DFT results

We ran SevenNet-0 (machine-learned potential) on YRhTe (F-43m) and found that its shear modulus (Hill average) is 24.90 GPa, its Young's modulus (Hill average) is 69.44 GPa, its elastic constant C11 is 153.6 GPa, its elastic constant C12 is 87.32 GPa, its elastic constant C44 is 20.53 GPa and its Poisson's ratio (Hill average) is 0.394.